Computed values

PBEsol ΔSCF on r²SCAN+rVV10 geometries gives a surface Mo atom (bonded to H, 2 O and 10 Mo; 1.1 Å below the adsorbate-free surface's top heavy atom) beside reacted SiH2(NHtBu)2 (split into C8H21N2Si (on O) and H (on Mo)) on Mo(110), with half a layer of O in threefold hollows (2×1) (coverage 0.55 per nm²) (remark: its lab check passed, but had no case like this; other products may be lower) a Mo 3d5/2 binding energy (referenced to the Fermi level, calibrated to one measured line) of 228.22 eV and a ΔBE(Mo 3d5/2) vs. the substrate peak of 0.33 eV.